DFT results

At the optB88-vdW level, GaAl<sub>2</sub>As<sub>3</sub> (space group Imm2) (-1.2% uniaxial strain along [100]) shows a m<sub>h</sub>* (harmonic average over directions) of 0.188 m0.
At the PBEsol level, WMo (space group Cmmm) shows an E<sub>f</sub> of 0.00 eV/atom.